PBEsol predicts that Si: silicon with 1 C and 2 In added, and 2 Si removed, structure c57043 has an E − E_start of -1.80 eV.